Computed values

PBE0 gives the As$_\text{Si}$–N$_\text{O}$ center in α-quartz SiO$_{2}$ a trap level E$_{t}$ − E$_{v}$ (0/+) of 1.98 eV.

r2SCAN with HSE06 band edges predicts that a vanadium dopant on a Zn site in CaZnOS (space group P6$_{3}$mc) (remark: further charges may be stable) has a trap level E$_{t}$ − E$_{v}$ (2−/0) of 3.94 eV and a trap depth E$_{c}$ − E$_{t}$ (2−/0) of 0.10 eV.